DFT results

1. one H2S molecule on suspended graphene containing a single-ring six-atom hole, chemisorbed in dissociated form: r2SCAN+rVV10 (remark: one such state, which may not be the lowest) maximum atomic displacement Δr_max within the membrane 0.16 Å, total magnetization 0.00 Bohr magnetons, μ_anti,max (PAW sphere) 0.55 Bohr magnetons, max. local moment magnitude (PAW sphere) 0.55 Bohr magnetons